According to r2SCAN+rVV10, Au₄NiY₅(1 0 1) [No. 123] (10.3 Å thick) has a γ_surf of 1.5 J/m².
At the PET-MAD-S 1.6 (machine-learned potential) level, InSb₂Te₃Se [No. 6] (remark: doubtful: it includes the strain energy of another functional's geometry) shows a mixing enthalpy with respect to R3̄m InSb₂Te₄ and R3̄m InSb₂Se₄ of 4.732 meV per atom.
At the r2SCAN+D4 level, a sheet of In2TeSe [Cm] (1 layer) shows an E_f of -0.4 eV atom⁻¹.
According to r2SCAN+SOC, AlZn₂La₃(1 1 0) [No. 123] (5.2 Å thick) has a γ_surf of 0.8 J/m².